Relaxed structures from a DFT study of these cases:
- a Ga dangling bond (backed by three N) with added F near the interface of SiO2 on GaN(1-100)
- a Ga dangling bond (backed by three N) near the interface of SiO2 on GaN(1-100)

They can include metastable forms and reference structures, such as a clean host or a free molecule. Learned potentials proposed many of the starting structures, and made any amorphous part.

A periodic cell (FGa80H4N80O70Si35, net moment 1 μB), relaxed in r2SCAN:
270
Lattice="12.7344 0 0 0 10.3688 0 -0.7418 0.9081 25.2844" pbc="T T T"
N 10.894 4.713 0.403
Ga 10.909 2.741 0.585
N 4.578 4.853 0.619
Ga 10.938 7.946 0.636
Ga 1.395 8.051 0.602
N 10.854 9.9 0.636
N 1.468 10.041 0.592
Ga 1.407 2.803 0.676
N 7.714 4.622 0.688
N 1.399 4.757 0.658
Ga 7.74 8.029 0.673
Ga 4.595 2.896 0.795
Ga 4.55 8.074 0.796
N 4.626 10.027 0.818
Ga 7.735 2.712 0.938
N 7.702 9.996 0.889
Ga 12.524 0.245 1.488
Ga 9.34 5.372 1.535
Ga 12.483 5.432 1.46
N 12.514 2.196 1.564
Ga 6.173 5.437 1.645
Ga 2.971 5.49 1.586
N 9.34 7.321 1.6
N 12.549 7.385 1.577
Ga 9.35 0.224 1.711
Ga 2.988 0.291 1.686
N 2.985 2.242 1.675
N 9.409 2.167 1.718
N 2.923 7.432 1.666
N 6.168 7.382 1.662
Ga 6.153 0.281 1.826
N 6.115 2.219 1.826
N 12.501 4.793 3.331
Ga 12.514 2.832 3.406
N 2.979 4.819 3.419
N 9.348 4.785 3.408
Ga 9.344 7.981 3.437
Ga 12.531 8.009 3.417
N 12.527 9.975 3.365
Ga 9.373 2.835 3.514
Ga 2.965 2.864 3.497
N 6.156 4.814 3.486
Ga 2.943 8.028 3.5
Ga 6.166 8.011 3.5
N 9.35 9.939 3.511
N 2.972 9.987 3.493
Ga 6.151 2.867 3.602
N 6.154 9.961 3.598
Ga 1.352 5.422 4.329
Ga 10.948 5.425 4.345
Ga 1.354 0.247 4.365
Ga 7.773 0.239 4.446
Ga 10.963 0.241 4.365
Ga 4.545 0.268 4.444
N 1.358 2.197 4.364
N 7.777 2.198 4.442
N 10.964 2.194 4.402
Ga 7.771 5.433 4.385
Ga 4.548 5.452 4.402
N 1.356 7.38 4.404
N 4.558 7.399 4.396
N 7.765 7.378 4.405
N 10.941 7.377 4.356
N 4.539 2.219 4.451
N 1.363 4.755 6.141
Ga 1.359 2.824 6.21
Ga 10.946 2.834 6.236
N 4.562 4.8 6.235
N 7.763 4.793 6.225
N 10.935 4.787 6.194
Ga 7.757 8.016 6.248
Ga 10.903 8.043 6.188
Ga 4.592 8.055 6.23
N 1.369 9.974 6.207
N 10.931 9.992 6.204
Ga 7.767 2.843 6.268
Ga 4.545 2.851 6.275
Ga 1.367 8.01 6.255
N 4.567 10.001 6.258
N 7.76 9.969 6.269
N 2.951 2.179 7.145
Ga 6.162 5.43 7.149
N 9.349 7.373 7.148
N 3.05 7.455 7.141
N 12.431 7.453 7.137
N 6.165 2.206 7.165
N 9.355 2.2 7.183
N 12.517 2.171 7.155
Ga -0.207 5.441 7.174
Ga 9.36 5.421 7.153
Ga 2.938 5.45 7.162
N 6.166 7.381 7.16
Ga 2.951 10.594 7.158
Ga 6.158 10.622 7.16
Ga 9.358 10.616 7.158
Ga 12.522 10.587 7.155
F 1.361 6.248 8.152
Ga -0.246 2.797 8.992
Ga 2.969 2.801 8.976
Ga 6.166 2.838 8.996
Ga 9.341 2.828 9.026
N 3.026 4.717 9.014
N 12.441 4.71 9.038
N 6.183 4.789 8.993
N 9.338 4.777 8.998
Ga 6.143 8.006 9.001
Ga 9.375 8.003 8.982
N -0.205 9.951 8.998
N 2.956 9.961 8.998
N 6.148 9.957 8.98
N 9.35 9.959 8.985
Ga -0.171 7.992 9.05
Ga 2.947 8.003 9.055
N 1.366 2.15 9.869
N 4.582 2.156 9.879
Ga 1.364 5.434 9.917
Ga 4.573 5.42 9.893
Ga 7.767 5.402 9.944
N 7.766 7.353 9.865
Ga 4.555 10.575 9.909
Ga 7.739 10.614 9.877
Ga 10.939 10.583 9.919
N 7.739 2.201 9.957
N 10.912 2.163 9.959
Ga 10.911 5.386 9.972
N 10.953 7.347 9.956
N 4.556 7.377 9.984
Ga 1.375 10.56 9.951
N 1.412 7.435 10.202
Ga 1.367 2.858 11.64
Ga 4.554 2.843 11.668
N 1.355 4.814 11.744
N 4.568 4.798 11.705
Ga 7.773 8.022 11.652
N 4.529 9.945 11.738
N 10.945 9.934 11.737
N 7.719 9.968 11.676
Ga 7.711 2.826 11.819
Ga 10.931 2.837 11.787
N 7.783 4.768 11.806
N 10.893 4.784 11.829
Ga 10.961 7.984 11.781
N 1.382 9.95 11.803
Ga 4.568 8.006 11.852
Ga 1.411 8.023 12.065
N 2.951 2.225 12.528
N -0.174 2.142 12.624
N 6.248 7.327 12.625
Ga 9.322 10.571 12.599
N 6.087 2.131 12.729
N 9.329 2.134 12.655
Ga 2.977 5.408 12.666
Ga 6.149 5.37 12.674
N 9.318 7.412 12.664
Ga -0.22 10.545 12.716
Ga 6.137 10.538 12.671
Ga 2.967 10.625 12.711
Ga -0.22 5.361 12.77
Ga 9.336 5.43 12.827
N -0.252 7.314 12.939
N 3.102 7.364 13.135
H 9.354 2.407 13.64
Si 2.892 2.862 14.173
O 2.887 4.448 14.175
O 5.998 4.398 14.204
O 6.089 9.535 14.199
O 9.155 9.77 14.199
H 2.918 10.273 14.202
Si 0.031 2.754 14.255
Si 5.757 2.826 14.336
O -0.194 4.335 14.278
Si 6.37 7.962 14.27
Si 9.213 8.174 14.27
O -0.235 9.61 14.292
Si 12.139 8.068 14.537
O 9.458 5.026 14.603
O 1.506 2.288 14.786
O 4.27 2.344 14.829
Si 3.631 7.473 14.903
O 7.825 7.595 14.907
O 5.212 7.079 14.975
O 10.594 7.75 14.97
O 11.645 1.914 15.064
O 6.674 2.13 15.434
O 3.671 8.923 15.685
O 0.161 7.377 15.778
O 2.849 6.446 15.87
Si 9.356 4.705 16.174
O 7.898 4.122 16.524
Si 11.37 2.291 16.608
O 10.384 3.538 16.618
Si 7.272 2.683 16.824
O 8.255 1.463 17.137
O 0.043 2.719 17.263
O 9.608 5.878 17.255
Si 3.893 9.18 17.293
O 10.786 1.033 17.433
Si 0.094 7.597 17.394
Si 2.785 6.426 17.502
O 0.392 9.18 17.578
O 2.79 10.311 17.66
O 1.245 6.605 17.963
O 3.634 7.725 17.976
O 5.286 9.649 18.002
O 6.292 2.929 18.067
Si 9.361 1.071 18.204
O 3.421 5.109 18.185
O 11.475 7.302 18.204
Si 1.43 10.002 18.488
Si 10.115 6.54 18.632
Si 0.427 2.516 18.819
O 9.034 10.016 18.811
O 0.811 0.979 19.085
O 1.631 3.486 19.138
O 8.932 7.504 19.155
O 9.391 2.235 19.333
O 4.138 2.79 19.366
Si 3.103 4.02 19.353
Si 5.725 2.554 19.521
Si 5.627 9.849 19.605
O 11.928 2.947 19.748
O 1.821 9.01 19.677
O 6.039 1.019 19.867
O 10.437 5.593 19.932
Si 8.55 8.897 19.852
O 6.935 8.98 20.05
Si 10.582 2.392 20.424
O 4.306 9.547 20.517
O 6.363 3.438 20.729
O 3.159 4.648 20.832
Si 2.906 8.765 20.826
O 10.892 0.905 20.945
O 3.282 7.213 20.876
O 8.162 5.33 21.152
O 5.483 5.857 21.214
O 9.417 9.095 21.226
Si 9.763 5.076 21.322
O 10.08 3.491 21.489
Si 6.681 4.803 21.531
Si 3.883 5.892 21.52
O 12.059 8.983 21.773
Si 10.714 9.908 21.791
O 2.066 9.137 22.146
O 10.352 5.765 22.701
Si 0.585 9.288 22.787
O 3.486 5.817 23.099
O 0.323 10.877 23.105
O 6.681 4.689 23.156
O 10.538 10.433 23.305
O 2.636 0.904 23.834
O 8.218 11.059 23.81
O 8.27 6.61 23.928
O 5.434 11.092 23.875
Si 9.877 6.473 24.09
O 5.635 6.842 24.125
Si 6.897 5.863 24.24
O 0.547 8.43 24.153
Si 9.752 1.048 24.276
Si 1.1 1.296 24.251
O 10.098 2.613 24.355
O 0.789 2.86 24.356
Si 4.043 6.644 24.359
O 10.437 7.936 24.352
H 7.054 8.748 24.445
Si 6.868 1.188 24.532
Si 4.035 1.319 24.492
O 4.082 2.914 24.536
O 3.479 8.124 24.509
O 6.966 2.761 24.655
H 0.689 6.004 24.976

A periodic cell (FGa80H4N80O70Si35, charge +1), relaxed in r2SCAN:
270
Lattice="12.7344 0 0 0 10.3688 0 -0.7418 0.9081 25.2844" pbc="T T T"
N 10.883 4.722 0.405
Ga 10.895 2.751 0.576
N 4.56 4.855 0.621
Ga 7.698 8.037 0.627
Ga 10.922 7.959 0.609
Ga 1.377 8.061 0.591
N 10.838 9.911 0.631
N 1.451 10.049 0.587
Ga 1.394 2.813 0.665
N 7.7 4.626 0.686
N 1.383 4.766 0.657
Ga 4.581 2.9 0.787
Ga 4.528 8.078 0.777
N 4.607 10.031 0.809
Ga 7.716 2.717 0.929
N 7.682 10.003 0.881
Ga 12.509 0.261 1.466
Ga 9.324 5.376 1.516
Ga 12.469 5.446 1.45
N 9.306 7.326 1.549
N 12.501 2.21 1.563
Ga 6.157 5.442 1.633
Ga 2.957 5.493 1.578
N 12.527 7.398 1.577
Ga 9.328 0.237 1.691
Ga 2.974 0.298 1.673
N 2.969 2.248 1.672
N 9.394 2.179 1.714
N 2.902 7.435 1.661
N 6.139 7.387 1.657
Ga 6.132 0.284 1.815
N 6.099 2.222 1.823
N 12.499 4.816 3.343
Ga 9.273 7.992 3.346
Ga 12.508 2.854 3.395
N 2.964 4.824 3.424
N 9.34 4.808 3.41
Ga 12.511 8.04 3.398
N 12.509 9.998 3.36
Ga 2.961 2.868 3.488
Ga 9.353 2.857 3.502
N 6.143 4.82 3.481
Ga 2.928 8.036 3.477
Ga 6.122 8.019 3.487
N 2.951 9.991 3.488
N 9.332 9.95 3.504
Ga 6.136 2.87 3.594
N 6.129 9.966 3.594
Ga 1.34 0.266 4.345
Ga 10.947 0.299 4.323
Ga 1.351 5.429 4.332
Ga 10.942 5.432 4.341
N 10.893 7.39 4.299
Ga 4.524 0.261 4.447
Ga 7.747 0.256 4.432
N 1.347 2.211 4.362
N 7.766 2.211 4.438
N 10.952 2.237 4.4
Ga 7.754 5.445 4.376
Ga 4.54 5.451 4.392
N 1.327 7.39 4.409
N 4.516 7.4 4.419
N 7.729 7.395 4.391
N 4.526 2.214 4.453
Ga 10.47 8.209 5.929
Ga 1.382 2.79 6.208
Ga 10.945 2.85 6.238
N 1.422 4.741 6.17
N 4.574 4.796 6.231
N 7.769 4.806 6.22
N 10.986 4.838 6.222
Ga 7.621 8.041 6.232
Ga 1.487 8.07 6.196
N 1.359 9.989 6.203
N 10.898 10.033 6.178
Ga 4.554 2.846 6.269
Ga 7.757 2.856 6.261
Ga 4.537 8.027 6.261
N 4.534 9.975 6.268
N 7.735 9.991 6.261
Ga 2.982 5.415 7.147
Ga 9.358 5.448 7.146
N 9.204 7.407 7.119
Ga 6.133 0.26 7.168
Ga 9.32 0.296 7.169
N 2.959 2.187 7.158
N 6.162 2.212 7.166
N 9.353 2.236 7.182
N 12.517 2.176 7.162
Ga -0.107 5.257 7.197
Ga 6.17 5.427 7.156
N 2.974 7.372 7.229
N 6.096 7.376 7.183
Ga 2.952 10.613 7.181
Ga 12.511 10.577 7.163
F 11.566 7.472 7.302
N 0.349 7.208 7.513
Ga -0.212 2.792 9.016
Ga 2.975 2.832 8.983
Ga 6.178 2.845 9.002
Ga 9.355 2.855 9.033
N -0.188 4.745 9.044
N 2.974 4.791 8.982
N 6.19 4.798 8.995
N 9.378 4.811 8.991
Ga 6.163 8.022 9.024
Ga 9.389 8.031 8.977
N -0.183 9.947 9.006
N 2.97 9.959 9.003
N 6.158 9.972 8.984
N 9.367 9.982 8.979
Ga 3.001 8.017 9.102
Ga -0.04 8.043 9.313
N 1.391 2.164 9.883
N 4.58 2.183 9.874
Ga 4.582 5.437 9.895
Ga 7.788 5.414 9.945
N 7.794 7.367 9.865
Ga 4.568 10.592 9.927
Ga 7.749 10.629 9.886
Ga 10.951 10.6 9.929
N 7.757 2.217 9.954
N 10.935 2.188 9.955
Ga 1.408 5.431 9.963
Ga 10.953 5.409 9.971
N 4.591 7.386 10.005
N 10.995 7.37 9.963
Ga 1.411 10.582 9.971
N 1.514 7.374 10.223
Ga 4.567 2.841 11.68
Ga 1.392 2.853 11.67
N 4.576 4.799 11.694
Ga 7.793 8.031 11.661
N 10.962 9.942 11.738
N 4.547 9.952 11.741
N 7.739 9.977 11.679
Ga 7.727 2.832 11.825
Ga 10.955 2.842 11.801
N 1.381 4.808 11.76
N 7.803 4.774 11.798
N 10.923 4.791 11.817
Ga 10.971 7.992 11.812
N 1.4 9.924 11.789
Ga 4.598 8.018 11.878
Ga 1.47 8.008 12.13
N 2.97 2.217 12.54
N -0.153 2.135 12.629
N 6.274 7.327 12.63
Ga 9.339 10.58 12.611
N 6.105 2.135 12.725
N 9.349 2.143 12.656
Ga 3.006 5.402 12.692
Ga 6.166 5.373 12.668
N 9.335 7.413 12.67
Ga -0.191 10.537 12.721
Ga 6.152 10.542 12.683
Ga 2.982 10.612 12.747
Ga -0.198 5.356 12.784
Ga 9.354 5.43 12.829
N -0.224 7.309 12.941
N 3.132 7.359 13.156
H 9.372 2.418 13.641
Si 2.913 2.851 14.19
O 2.906 4.438 14.19
O 6.005 4.401 14.192
O 6.112 9.531 14.201
O 9.181 9.769 14.204
H 2.907 10.258 14.218
Si 0.046 2.743 14.269
Si 5.777 2.828 14.338
O -0.186 4.324 14.28
Si 6.394 7.959 14.282
Si 9.235 8.174 14.282
O -0.209 9.6 14.291
Si 12.165 8.062 14.55
O 9.458 5.012 14.596
O 1.522 2.282 14.795
O 4.296 2.336 14.835
Si 3.664 7.469 14.937
O 7.85 7.593 14.916
O 5.241 7.065 14.976
O 10.619 7.742 14.967
O 11.658 1.896 15.062
O 6.707 2.134 15.421
O 3.714 8.913 15.711
O 0.185 7.363 15.783
O 2.876 6.438 15.889
Si 9.359 4.694 16.174
O 7.899 4.122 16.537
Si 11.37 2.273 16.608
O 10.379 3.515 16.598
Si 7.284 2.675 16.828
O 8.265 1.452 17.132
O 9.63 5.87 17.245
O 0.038 2.715 17.262
Si 3.91 9.174 17.319
O 10.791 1.013 17.431
Si 0.112 7.587 17.404
Si 2.803 6.418 17.524
O 0.41 9.17 17.574
O 2.804 10.305 17.672
O 1.259 6.592 17.973
O 3.643 7.72 18.002
O 5.302 9.643 18.025
O 6.292 2.9 18.064
Si 9.366 1.06 18.205
O 3.441 5.1 18.2
O 11.487 7.296 18.204
Si 1.438 9.998 18.491
Si 10.125 6.535 18.627
Si 0.428 2.512 18.817
O 9.03 10.011 18.82
O 0.81 0.973 19.08
O 1.637 3.48 19.125
O 8.939 7.499 19.145
O 9.399 2.233 19.324
O 4.141 2.771 19.37
Si 3.11 4.003 19.357
Si 5.728 2.539 19.525
Si 5.635 9.839 19.629
O 1.82 9.011 19.686
O 11.935 2.942 19.754
O 6.045 1.009 19.894
O 10.441 5.588 19.929
Si 8.553 8.885 19.854
O 6.94 8.964 20.069
Si 10.584 2.39 20.421
O 4.311 9.529 20.536
O 6.365 3.438 20.723
O 3.157 4.625 20.839
Si 2.905 8.756 20.833
O 10.886 0.903 20.95
O 3.261 7.199 20.885
O 8.158 5.337 21.143
O 5.473 5.854 21.219
O 9.42 9.08 21.229
Si 9.757 5.072 21.312
O 10.073 3.489 21.485
Si 6.679 4.806 21.521
Si 3.871 5.878 21.519
O 12.054 8.978 21.773
Si 10.71 9.904 21.788
O 2.065 9.133 22.154
O 10.335 5.76 22.7
Si 0.58 9.284 22.781
O 3.473 5.801 23.102
O 0.309 10.874 23.102
O 6.691 4.695 23.15
O 10.527 10.429 23.306
O 2.62 0.912 23.827
O 8.205 11.068 23.805
O 8.258 6.632 23.945
O 5.418 11.101 23.867
Si 9.867 6.479 24.079
O 5.617 6.837 24.13
Si 1.084 1.303 24.238
Si 6.887 5.868 24.232
O 0.536 8.429 24.152
Si 9.741 1.056 24.262
O 10.445 7.934 24.345
O 10.091 2.619 24.352
O 0.769 2.865 24.352
Si 4.024 6.638 24.352
H 6.983 8.775 24.402
Si 6.852 1.197 24.519
Si 4.02 1.327 24.479
O 4.069 2.922 24.531
O 3.455 8.116 24.503
O 6.952 2.768 24.65
H 0.674 6.017 24.976

A periodic cell (FGa80H4N80O70Si35, charge -1), relaxed in r2SCAN:
270
Lattice="12.7344 0 0 0 10.3688 0 -0.7418 0.9081 25.2844" pbc="T T T"
N 10.899 4.71 0.403
Ga 10.912 2.735 0.586
N 4.58 4.844 0.618
Ga 10.938 7.94 0.645
Ga 1.398 8.045 0.604
N 10.857 9.895 0.629
N 1.476 10.036 0.581
Ga 1.412 2.798 0.675
N 7.717 4.615 0.686
N 1.403 4.751 0.658
Ga 7.745 8.018 0.682
Ga 4.6 2.886 0.798
Ga 4.556 8.064 0.792
N 4.629 10.019 0.811
Ga 7.737 2.703 0.937
N 7.699 9.988 0.882
Ga 12.532 0.24 1.482
Ga 9.343 5.369 1.544
Ga 12.49 5.428 1.469
N 12.52 2.192 1.556
Ga 2.974 5.481 1.591
N 9.347 7.315 1.612
N 12.554 7.379 1.575
Ga 9.347 0.213 1.707
Ga 2.993 0.284 1.687
N 2.989 2.235 1.672
N 9.41 2.159 1.709
Ga 6.175 5.428 1.651
N 2.93 7.423 1.657
N 6.163 7.372 1.666
Ga 6.155 0.268 1.831
N 6.118 2.207 1.823
N 12.514 4.788 3.337
N 12.542 9.97 3.341
Ga 12.521 2.829 3.404
N 2.98 4.805 3.422
N 9.35 4.777 3.407
Ga 12.533 8.005 3.423
Ga 2.972 2.85 3.5
Ga 9.374 2.827 3.511
N 6.156 4.796 3.482
Ga 2.951 8.023 3.492
Ga 6.161 7.998 3.511
Ga 9.36 7.968 3.464
N 9.35 9.926 3.495
N 2.975 9.98 3.488
Ga 6.156 2.847 3.604
N 6.153 9.946 3.598
Ga 10.97 0.246 4.33
Ga 1.361 5.424 4.337
Ga 1.354 0.237 4.369
N 1.363 2.194 4.365
N 7.782 2.175 4.434
N 10.969 2.2 4.378
Ga 4.553 5.437 4.399
Ga 7.771 5.418 4.388
Ga 10.952 5.416 4.351
N 1.371 7.375 4.388
N 4.546 7.383 4.414
N 7.758 7.36 4.394
N 10.963 7.362 4.375
Ga 4.547 0.242 4.457
Ga 7.782 0.215 4.452
N 4.543 2.197 4.451
N 10.961 10.014 6.119
Ga 1.372 2.815 6.214
Ga 10.948 2.806 6.228
N 1.388 4.761 6.174
N 4.564 4.786 6.232
N 7.748 4.753 6.215
N 10.943 4.759 6.19
Ga 1.392 7.996 6.238
Ga 7.749 7.987 6.245
N 1.377 9.959 6.206
Ga 4.558 2.833 6.274
Ga 7.77 2.809 6.267
Ga 4.553 8.014 6.265
Ga 10.959 8.002 6.259
N 7.763 9.946 6.27
N 4.552 9.963 6.269
N 2.959 2.184 7.148
Ga -0.198 5.388 7.138
Ga 2.956 5.428 7.134
Ga 6.17 5.422 7.146
Ga 9.349 5.384 7.143
N 9.297 7.294 7.112
N -0.205 2.182 7.152
N 6.165 2.184 7.166
N 9.36 2.182 7.178
N -0.118 7.299 7.16
N 2.974 7.379 7.2
N 6.14 7.371 7.166
Ga -0.21 10.585 7.166
Ga 2.95 10.597 7.168
Ga 6.16 10.594 7.167
Ga 9.38 10.583 7.168
F 10.949 8.769 8.088
Ga -0.214 2.811 8.986
Ga 2.969 2.845 8.967
Ga 6.164 2.847 8.993
Ga 9.343 2.81 9.025
N -0.214 4.765 8.992
N 2.96 4.799 8.97
N 6.17 4.796 8.989
N 9.355 4.758 8.998
Ga -0.2 8.021 9.041
Ga 6.151 8.012 9.009
Ga 9.384 8.013 8.976
N -0.105 10.029 9.049
N 2.977 9.966 8.998
N 6.133 9.962 8.991
N 9.261 10.035 9.046
Ga 2.955 8.021 9.062
N 1.396 2.199 9.878
N 4.568 2.186 9.871
N 10.938 2.189 9.948
Ga 4.561 5.446 9.875
Ga 7.779 5.402 9.931
Ga 1.364 5.454 9.907
N 7.761 7.351 9.871
Ga 4.555 10.591 9.915
Ga 10.949 10.587 9.898
Ga 7.697 10.651 9.908
N 7.723 2.235 9.971
Ga 10.935 5.381 9.965
N 10.962 7.295 10.03
N 4.554 7.392 9.99
Ga 1.43 10.607 9.972
N 1.411 7.393 10.091
Ga 1.384 2.878 11.648
Ga 7.777 8.032 11.649
Ga 4.554 2.847 11.666
N 1.361 4.837 11.727
N 4.564 4.805 11.683
N 10.952 9.937 11.733
N 4.535 9.962 11.744
N 7.705 9.977 11.703
Ga 7.714 2.84 11.824
Ga 10.943 2.827 11.783
N 7.788 4.78 11.805
N 10.908 4.765 11.828
Ga 10.96 7.981 11.792
N 1.41 9.931 11.794
Ga 4.579 8.027 11.851
Ga 1.411 8.007 12.011
N 2.957 2.231 12.536
N -0.154 2.136 12.621
N 9.335 2.135 12.65
N 6.252 7.338 12.63
Ga 9.327 10.569 12.593
N 6.086 2.144 12.734
Ga 2.985 5.416 12.656
Ga 6.151 5.384 12.654
N 9.315 7.416 12.677
Ga -0.199 10.532 12.695
Ga 6.131 10.546 12.692
Ga 2.972 10.615 12.748
Ga -0.216 5.361 12.761
Ga 9.347 5.435 12.812
N -0.233 7.313 12.936
N 3.11 7.366 13.126
H 9.367 2.408 13.634
Si 0.042 2.752 14.247
Si 2.898 2.87 14.173
O 5.995 4.421 14.194
O 2.885 4.457 14.165
O 6.084 9.539 14.222
O 9.169 9.775 14.205
H 2.928 10.311 14.231
Si 5.758 2.848 14.33
O -0.186 4.333 14.271
Si 6.375 7.967 14.276
Si 9.22 8.179 14.274
O -0.224 9.614 14.288
Si 12.154 8.072 14.526
O 9.458 5.024 14.598
O 1.513 2.302 14.799
O 4.277 2.372 14.845
Si 3.636 7.471 14.894
O 7.83 7.607 14.922
O 5.216 7.079 14.977
O 10.608 7.752 14.966
O 11.653 1.916 15.061
O 6.685 2.158 15.427
O 3.674 8.909 15.698
O 0.169 7.379 15.776
O 2.855 6.444 15.868
Si 9.363 4.71 16.167
O 7.905 4.141 16.543
Si 11.371 2.292 16.599
O 10.383 3.537 16.616
Si 7.272 2.7 16.822
O 8.248 1.474 17.142
O 9.63 5.882 17.249
O 0.04 2.718 17.267
Si 3.901 9.166 17.295
O 10.783 1.035 17.427
Si 0.103 7.598 17.388
Si 2.79 6.422 17.496
O 0.405 9.179 17.577
O 2.808 10.305 17.674
O 1.25 6.601 17.961
O 3.637 7.716 17.989
O 5.297 9.633 18.004
O 6.285 2.938 18.063
Si 9.361 1.079 18.199
O 3.424 5.102 18.18
O 11.487 7.31 18.21
Si 1.442 9.999 18.49
Si 10.126 6.545 18.628
Si 0.429 2.512 18.817
O 9.031 10.025 18.81
O 0.818 0.975 19.084
O 1.635 3.48 19.135
O 8.939 7.51 19.145
O 9.397 2.241 19.33
O 4.14 2.789 19.376
Si 3.106 4.019 19.351
Si 5.729 2.554 19.518
Si 5.632 9.846 19.604
O 1.825 9.007 19.682
O 11.937 2.945 19.755
Si 8.556 8.899 19.848
O 6.045 1.017 19.857
O 10.442 5.6 19.932
O 6.941 8.979 20.054
Si 10.587 2.393 20.424
O 4.311 9.549 20.518
O 6.374 3.432 20.726
O 3.153 4.652 20.828
Si 2.913 8.764 20.83
O 10.893 0.904 20.939
O 3.293 7.215 20.884
O 8.166 5.33 21.147
O 5.484 5.844 21.211
O 9.426 9.092 21.219
Si 9.767 5.08 21.322
O 10.085 3.495 21.486
Si 6.688 4.798 21.532
Si 3.885 5.888 21.523
O 12.065 8.985 21.768
Si 10.719 9.908 21.789
O 2.071 9.136 22.147
O 10.357 5.768 22.699
Si 0.588 9.288 22.787
O 3.485 5.806 23.099
O 0.329 10.879 23.098
O 6.691 4.679 23.153
O 10.541 10.435 23.298
O 2.643 0.901 23.823
O 8.22 11.056 23.803
O 8.273 6.596 23.92
O 5.436 11.088 23.865
Si 9.88 6.47 24.096
O 5.636 6.825 24.111
O 0.548 8.429 24.149
Si 1.108 1.294 24.249
Si 6.901 5.853 24.242
Si 9.752 1.044 24.276
O 10.099 2.609 24.349
O 0.799 2.858 24.35
Si 4.045 6.633 24.361
O 10.432 7.937 24.351
Si 6.868 1.18 24.53
Si 4.04 1.313 24.49
O 4.083 2.909 24.532
O 3.486 8.116 24.5
H 7.056 8.731 24.457
O 6.963 2.753 24.651
H 0.693 6.003 24.978
